First-principles data

cubic Be2PtZr [#225] was studied in r²SCAN, where its ΔHf equals -0.58 eV/atom.
Within r²SCAN, trigonal Be4ScC2N [#164] is found to have a ΔHf of -0.40 eV/atom.
Within r²SCAN, hexagonal Zn2Ni3Lu [#191] is found to have a ΔHf of -0.36 eV/atom.
tetragonal RuAlO4 [#109] was studied in HSE, where its ΔHf equals -1.82 eV/atom.